DFT results

α-quartz SiO2 (P3221), F on O's site next to interstitial H, net spin 1 μB at charge +1 and 0 μB at charge 0
functional: HISS
remark: one charge is never the lowest (negative U)
mass-weighted displacement ΔQ between the charge states (+1/0): 5.58 amu^½ Å
largest displacement of an atom between the charge states (+1/0): 0.78 Å

gas-phase CoCl2 + CH3CH(CH3)OH ⟶ Co(CH3CH(CH3)O)Cl + HCl
functional: collision-limit rate theory on ωB97M-V//ωB97X-D3(BJ)
remark: this method missed its lab check on rates; no saddle was found, and the real rate may be far lower
log10 of an upper bound on the reaction probability per collision (100 °C, high-pressure limit): -8.3
log10 of an upper bound on the reaction probability per collision (200 °C, high-pressure limit): -6.7
log10 of an upper bound on the reaction probability per collision (300 °C, high-pressure limit): -5.6
log10 of an upper bound on the reaction probability per collision (400 °C, high-pressure limit): -4.8

diamond cubic Si, S–N defect pair (S(Si)–N(i)), charge 0, spin 1/2, about Cs symmetry, nucleus: Si with 1 S at 2.34 Å and 3 Si at 2.34 to 2.36 Å, with the most spin, mean of 2 alike
functional: r²SCAN on HSE06 geometries
remark: the cell is far too small for this state; the isotropic part lacks core polarization
isotropic ²⁹Si hyperfine coupling a: -47.6 MHz
axial ²⁹Si hyperfine coupling b (A∥ = a + 2b): -8.27 MHz

sinoite (N2OSi2), P–P defect pair (P(Si)–P(Si)), charge -1, spin 1/2, about C1 symmetry, nucleus: P with 3 N at 1.53 to 1.69 Å and 1 O at 1.59 Å, part of the defect, 4.84 Å from the atom with the most spin
functional: r²SCAN on HSE06 geometries
remark: this charge is never the stable one
net spin on the atom (in its Voronoi cell): 0.000 electrons

β-N4Si3, Fe interstitial, neutral charge state, spin moment 2 μB, defect density 1×10²⁰ cm⁻³
functional: HSE06 (partly with r²SCAN force constants) + T-matrix and Boltzmann transport
remark: the same calculation in r2SCAN missed its lab check; leaves out scattering by the defect's spin or reorientation; this method makes the pure crystal's conductivity far too high
mean phonon-defect scattering rate (2 THz): 2.7 ns⁻¹
mean phonon-defect scattering rate (3 THz): 200 ns⁻¹
mean phonon-defect scattering rate (4 THz): 7.9 ns⁻¹
mean phonon-defect scattering rate (6 THz): 14 ns⁻¹
mean phonon-defect scattering rate (8 THz): 83 ns⁻¹
mean phonon-defect scattering rate (12 THz): 90 ns⁻¹

zinc segregated at the Cu(111)∥Ti(0001) coincidence interface, energetically preferred site, coverage of one solute per 0.66 nm², surface cells matched 4:3, misorientation 30°, Ti in-plane strains -0.6% and -0.6%
functional: r²SCAN
remark: an idealized interface, with no sites tried inside the Ti
shortest Zn-Cu distance from the solute: 2.52 Å
Voronoi volume of the Zn solute: 11.8 Å³

MgSe8Zn7 (F-43m, No. 216), Cd substituting for Mg, ordered alloy
functional: HSE
only stable charge: 0.00 e

reaction Pt(CH3)3(Cp)* → Pt(CH2)(CH3)2(Cp)* + H* on Si-terminated PtSi(011) (axes b < a < c) precovered with 5.7 I per nm², simulation cell of 1.58 nm² in the surface plane
functional: harmonic transition-state theory on rev-vdW-DF2
remark: this method missed its lab check on clean surfaces' barriers; may be too fast, as any rise to the separated fragments isn't counted
log10 of the reaction probability per collision from the gas (300 °C, if the layer doesn't block it): -22.7

HfZrO4 (Cmmm), interstitial N
functional: DD-RSH-CAM
remark: this charge state isn't settled
distance from the N atom to its nearest neighbour, Zr (charge -5): 2.11 Å

bixbyite In2O3 (Ia-3), N on O's site, net spin 0 μB at charge +5 and 1 μB at charge +4
functional: HSE
remark: it has rearranged away from the named sites; an unsure charge correction; the same atoms are lower as another defect; the host also self-traps holes; such barriers missed their lab check, and real ones can be far lower
classical capture barrier from the configuration-coordinate curves (hole capture at charge +4): 0.27 eV
Marcus capture barrier (hole capture at charge +4): 0.26 eV

wurtzite GaN (P63mc, No. 186), Mn–F defect pair (Mn(Ga)–F(i)), charge 0, spin 3/2, about Cs symmetry, nucleus: Ga with 4 N at 1.94 to 1.98 Å, 3.22 Å from the atom with the most spin
functional: HSE
quadrupole coupling eQVzz/h of ⁶⁹Ga: 8.58 MHz
field-gradient asymmetry η: 0.20
net spin on the atom (in its Voronoi cell): 0.009 electrons
net s spin on the atom (in its PAW sphere): 0.004 electrons
net p spin on the atom (in its PAW sphere): 0.007 electrons

glassy ZnSnO3, reaction Zn-O + H2O → Zn-OH + H-O of one molecule with one Zn-O bond, at one 1.98 Å bond picked for a low product, with the attacked Zn bonded to 5 O, and the leaving O to 2 Zn and 2 Sn at angles of 94°, 102° and 108° to the bond
functional: r²SCAN+rVV10
remark: a learned potential made the glass
zero-point correction to the energy of the molecule beside the bond before it reacts (relative to the free gas and the empty glass): 0.13 eV

Ge (Fd-3m, No. 227), Co on an interstitial site at the Shockley partial with a 30° angle between Burgers vector and dislocation line, Burgers vector 1/6⟨112⟩, line along ⟨110⟩, glide plane (111), core structure: glide set, with its core atoms paired along the line, one defect per 16.1 Å of line
functional: r²SCAN
remark: not checked against measurements
transition level above the bulk valence band (+1/0, at the core): 0.13 eV

hydrogen interstitial near the heterointerface of an amorphous HfO2 film on amorphous Al2O3, 1.1 Å into a-Al2O3 from interface 1, q = +1: 1 O neighbors, q = -1: 1 Al + 1 Hf neighbors, EF = E_VBM(a-HfO2), H2 molecule reference
functional: r²SCAN
remark: one site in one model; its depth differs with its charge; not checked against measurements
formation energy (charge +1): -2.35 eV

monoclinic HfO2, Sc–Ti defect pair (Sc(Hf)–Ti(Hf)), charge 0, spin 1/2, about C1 symmetry, nucleus: Sc with 7 O at 2.12 to 2.32 Å, part of the defect, 2.19 Å from the atom with the most spin
functional: PBEsol on HSE06 geometries
remark: transition-metal guests' couplings missed their lab check; a lower, rearranged state exists
isotropic ⁴⁵Sc hyperfine coupling a: -8.33 MHz
axial ⁴⁵Sc hyperfine coupling b (A∥ = a + 2b): 0.25 MHz

amorphous In-Ga-Zn oxide (In:Ga:Zn = 2:1:3), In atom (with a share of the trapped electrons; neighbours O at 2.13, 2.29, 2.34, 2.56 and 2.57 Å; nearest metal Zn at 2.61 Å; 2.85 Å from the defect) at interstitial H (charge -1; as a hydroxyl; nearest metals Zn at 2.5 Å, Zn at 2.6 Å, Zn at 2.6 Å, Ga at 2.7 Å and In at 2.7 Å)
functional: r²SCAN
remark: such values missed their lab check, which had only other elements; a learned potential made the glass; it may ionize in a larger cell; metals trap two of the electrons, and in HSE06 such forms are almost never as stable as charge +1
quadrupole coupling C_Q of ¹¹⁵In: -312 MHz
field-gradient asymmetry η: 0.42

a-InGaZnO4 model prepared by cooling at 270 K/ps, O atom (neighbours Ga at 1.85 Å (which has 4 O), In at 2.06 Å (5 O), In at 2.14 Å (6 O)), melt-quench model no. 5, without defects, 1 eV smearing, energy calibration from the experimental ZnO peak position
functional: r²SCAN with a full core hole
remark: not checked against measurements; a learned potential made the glass
peak cross-section of the O K-edge absorption (1st of 3 peaks): 0.91 Mb
peak cross-section of the O K-edge absorption (2nd of 3 peaks): 0.98 Mb
peak cross-section of the O K-edge absorption (3rd of 3 peaks): 0.39 Mb

initially clean InP(110) after adsorption of 4.1 O atoms per nm², removal of one surface atom as In(g), lateral cell area of 1.47 nm²
functional: rev-vdW-DF2//r²SCAN+rVV10
remark: not checked against measurements; a rebuilt layer, which a real surface needn't reach; an upper bound
removal energy (at the easiest site found, with any ligands taken from the surface): 3.23 eV

vacuum-separated ZrO2 (100) slab containing 6 cation planes and constructed from the nonpolar orthorhombic structure (space group Pbcn), top and bottom surfaces each with 1 O swapped for as many NH per 29 Å², Miller indices of the 5.0 × 5.6 × 5.2 Å cell
functional: one-shot HSE06 on r²SCAN+rVV10 orbitals and geometries
remark: not checked against measurements; the Pbcn crystal isn't quite a minimum; it may have no barrier to the lower form; sensitive to the arrangement of H; only metastable; the k-mesh can miss a band edge
ionisation energy (mean of both faces): 6.53 eV
electron affinity (mean of both faces): 1.92 eV
computed band gap (counting any surface states): 4.61 eV

tetragonal (P4mm) BaTiO3(001) sandwiched between short-circuited Pd(001) electrodes, BaO-terminated film of 17 cation planes between fcc Pd electrodes strained to fit it, abrupt single-domain
functional: PBEsol in Quantum ESPRESSO on r²SCAN+rVV10 geometries
remark: the same calculation in HSE06 missed its lab check
electron barrier (interface that the polarization points away from): 1.04 eV
electron barrier (interface that the polarization points toward): 0.82 eV
hole barrier (interface that the polarization points away from): 0.78 eV
hole barrier (interface that the polarization points toward): 1.00 eV

H transfer to the surface (Ni(CH2CHCH2)2* → Ni(CH2CHCH2)(CH2CCH2)* + H*) on the Si-terminated NiSi2(111) slab with a preadsorbed Ni layer of 15.6 atoms nm⁻², simulation cell of 1.15 nm² in the surface plane
functional: harmonic transition-state theory on RPBE//rev-vdW-DF2
remark: an adsorbed state may be short-lived; may be too fast, as any rise to the separated fragments isn't counted
log10 of the forward rate constant in s⁻¹ (200 °C): 3.3
log10 of the forward rate constant in s⁻¹ (300 °C): 4.9
log10 of the forward rate constant in s⁻¹ (400 °C): 6.1

the product complex of the gas-phase protolysis Sc(Me-amd)3 + HCl → Sc(Me-amd)2Cl + HMe-amd, singlet; HMe-amd: N,N'-dimethylacetamidine, Me-amd: N,N'-dimethylacetamidinate
functional: ωB97M-V//ωB97X-D3(BJ)
remark: not checked against measurements
enthalpy at 298 K relative to the separated reactants: -151.0 kJ/mol

O-doped Ge (Fd-3m, 6.8×10²⁰ cm⁻³, 1.56 at.% substitutional O), periodic array of neutral dopants, at the undoped r2SCAN lattice, site symmetry mm2, no spin-orbit coupling, conduction band edge taken at L
functional: LAK on r²SCAN geometries
remark: not checked against measurements; another form is close in energy, and other methods may prefer it
energy of the conduction valley at Γ relative to the band edge (undoped host): 0.032 eV
change on doping in the energy of the conduction valley at Γ relative to the band edge: -0.037 eV
energy of the conduction valley at 0.81 of the way from Γ to X relative to the band edge (undoped host): 0.301 eV
change on doping in the energy of the conduction valley at 0.81 of the way from Γ to X relative to the band edge: 0.032 eV

fluorinated wurtzite ZnO(10-10) with 11.9 F per nm², surface Zn atom (bonded to 2 F and O, and to O of the adsorbate; 0.2 Å below the adsorbate-free surface's top heavy atom) beside intact adsorbed iPrOH, 0.75 nm⁻² coverage
functional: PBEsol ΔSCF on r²SCAN+rVV10 geometries
remark: its lab check passed, but had no case like this; the surface is metastable, as it has a lower form; its calibration, in a metal, may not carry over; a bond of the surface opens
core-level Zn 2p3/2 binding energy (from the vacuum level of the adsorbate-free surface, calibrated to one measured line): 1028.48 eV